DFT results

Compound & Space group & Case & Theory & Remark & Result \\
\hline
Na3GaF6 & #148 & neutral missing Na atom (site 1 of 2), 30-atom cell, from the pure elements & DFT-PBEsol & - & ΔEf 6.34 eV \\
MgCu2SnTe4 & #111 & Cd dopant on a Cu site, 25% Cd & rVV10 & - & mean density of states in a window of roughly ±0.4 eV centred on EF 0.232 states/eV per atom \\
sanmartinite (ZnWO4) & - & Cu dopant on a W site, 1 in 4 & DFT-r2SCAN & - & cell spin magnetic moment 3 Bohr magnetons; largest atomic spin magnetic moment 0.939 Bohr magnetons \\
Zr2Rh3Ni3 & Pmmm & - & PBEsol+DMFT & - & theoretical band gap 0.00 eV \\
monoclinic WP2 & - & Ag dopant on a W site, 16.7% Ag & DFT-PBEsol & - & mean density of states in a window of roughly ±0.4 eV centred on EF 0.343 states/eV per atom \\
Ca6PdSb2 & #189 & As dopant on a Sb site, 1 in 6 & rMS-RPBEl & doubtful: it includes the strain energy of another functional's geometry & substitutional energy -0.12 eV \\
Ba4P2S & I41/amd & neutral F interstitial, 28-atom cell & DD-r2SCANH & doubtful: differences from other cells or methods may come from unequal k-meshes, smearings or other settings & largest atomic spin magnetic moment 0.243 Bohr magnetons \\
CdZnGe2As4 & #82 & Si dopant on a Ge site (site 2 of 2), 1 in 8 & ωB97X & - & theoretical largest eigenvalue gap in the neighborhood of the Fermi level 4.660 eV; theoretical gap between the highest occupied and lowest unoccupied levels 4.660 eV \\
Pd2Zn3Al2(100) surface & #12 & 8.7 Å film & DFT-PBEsol & - & mean density of states in a window of roughly ±0.2 eV centred on EF 0.381 states/eV per atom \\
BaAuGe & - & film with its surfaces parallel to the (11-20) planes, about 9 Å thick (on the ordered crystal's own axes), with Ca for the outermost Ba & DFT-HSE06 & - & mean density of states in a window of roughly ±0.2 eV centred on EF 0.677 states/eV per atom \\
Hf2Zr3C2N3(110) surface & #139 & 4.6 Å film & DFT-r2SCAN & - & surface energy per unit area 1.80 J m⁻² \\
SrCuGa2Al(100) surface & #119 & 6.3 Å film & r2SCAN+SOC & - & surface energy per unit area 1.05 J m⁻² \\